[DFT (PBEsol)] interstitial C at the coincidence interface of Si-terminated NiSi2(111) with O-terminated α-quartz SiO2(0001), one solute atom per 0.88 nm², matched at 7:4 surface cells, rotated by 19.1°, SiO2 strained by 2.4% and 2.4% (remark: not checked against measurements; an idealized interface, with no sites tried inside the SiO2; the partner has distorted): most negative segregation energy from an interstitial site in bulk NiSi2 (negative if segregation is favoured) = -2.06 eV